DFT results

a mean-field microkinetic model on rev-vdW-DF2 (worse than guessing on published processes) predicts that plasma-free ALD of Rh metal on Rh(211) by successive pulses of [RhCl(CO)2]2, O2 and H2 (doses: 10 Pa for 2 s then 100 Pa for 10 s then 100 Pa for 10 s, with 5 s purges) (remark: this model missed its lab check; every site acts as a step edge in the model; the model has no sink for the precursor's carbon, so any that stays limits growth; no sign that the precursor is stable) has an ALD window upper limit (scan range 50–400 °C) of 200 °C.
a mean-field microkinetic model on r²SCAN+rVV10//rev-vdW-DF2 (worse than guessing on published processes) gives thermal Ru ALD (Ru(cymene)(CHD) + H2O) on Ru(0001) (doses: 10 Pa for 2 s then 100 Pa for 10 s, with 5 s purges, chd: 1,3-cyclohexadiene, cymene: p-cymene) (remark: this model missed its lab check; the model has no sink for the precursor's carbon, so any that stays limits growth; no sign that the precursor is stable) an ALD window upper limit (scan range 50–400 °C) of 400 °C.